Q: What does r²SCAN give for Ge4SiSn (I-4m2, tetragonal)?
A: The lattice parameter along the a axis is 4.084 angstrom, the cell parameter along the c axis is 17.40 angstrom, the mass density is 5.006 g/cm3 and the mean distance to the closest neighbouring atom is 2.480 angstrom.

Q: What does r²SCAN give for TiGeSi (Fdd2)?
A: The lattice parameter along the a axis is 4.910 angstrom, the cell parameter along the b axis is 8.638 angstrom, the cell parameter along the c axis is 8.421 angstrom, the mass density is 5.527 g/cm3 and the mean distance to the closest neighbouring atom is 2.577 angstrom.

Task: estimate the PBEsol result for Al2BP3 (I-4m2, tetragonal).
Answer: lattice parameter along the a axis 3.595 angstrom, cell parameter along the c axis 16.01 angstrom, mass density 2.532 g/cm3, mean distance to the closest neighbouring atom 2.200 angstrom, minimum first-shell distance around B 2.088 angstrom and maximum first-shell bond length around boron 2.088 angstrom

Task: estimate the PBEsol result for Sc2InN3 (I4/mmm) (-2.4% uniaxial strain along [001]).
Answer: lattice parameter along the a axis 3.217 angstrom, cell parameter along the c axis 13.34 angstrom, mass density 5.938 g/cm3, mean distance to the closest neighbouring atom 2.186 angstrom, minimum first-shell distance around Sc 2.151 angstrom and maximum first-shell bond length around scandium 2.275 angstrom

Task: estimate the PBEsol result for hcp hafnium (P63/mmc, hexagonal) ((0001) in-plane biaxial strain of -2%).
Answer: lattice parameter along the a axis 3.097 angstrom, cell parameter along the c axis 5.069 angstrom, mass density 14.08 g/cm3, mean distance to the closest neighbouring atom 3.097 angstrom, minimum first-shell distance around Hf 3.097 angstrom and maximum first-shell bond length around hafnium 3.102 angstrom
When unstrained Hf (α, P63/mmc) is measured, the density is 13.3 g/cm³. When unstrained Hf (α, hcp, P63/mmc) is measured, a = 3.188, c = 5.042 Å (273 K).

Task: estimate the PBEsol result for Hf2N2S (P-3m1, trigonal) (12 GPa).
Answer: lattice parameter along the a axis 3.495 angstrom, cell parameter along the c axis 6.185 angstrom, mass density 10.59 g/cm3, mean distance to the closest neighbouring atom 2.194 angstrom, minimum first-shell distance around S 2.708 angstrom and maximum first-shell bond length around sulfur 3.022 angstrom

Task: estimate the PBEsol result for osbornite (titanium nitride).
Answer: lattice parameter along the a axis 4.205 angstrom, mass density 5.529 g/cm3, mean distance to the closest neighbouring atom 2.102 angstrom, minimum first-shell distance around N 2.102 angstrom and maximum first-shell bond length around nitrogen 2.102 angstrom
Experimentally, TiN (Fm-3m) has a = 4.24 Å (cubic, 298 K) and a density of 5.39 g/cm³ (cubic, 298 K, from lattice constants).

Q: What does r²SCAN give for anti-NiAs-type niobium nitride?
A: The lattice parameter along the a axis is 2.969 angstrom, the cell parameter along the c axis is 5.581 angstrom, the mass density is 8.332 g/cm3, the mean distance to the closest neighbouring atom is 2.210 angstrom and the shortest distance between niobium and a neighbouring atom is 2.210 angstrom.
Experiment gives it a = 2.967, c = 5.547 Å (δ', anti-NiAs type). Experiment gives NbN (phase not stated) a density of 8.4 g/cm³ (298 K).